DFT results

* gaseous IrCl3(OH)⁺, singlet, cation of: trichloro(hydroxo)iridium: ωB97X-D3(BJ) largest angle subtended at Ir by Cl and O 119 °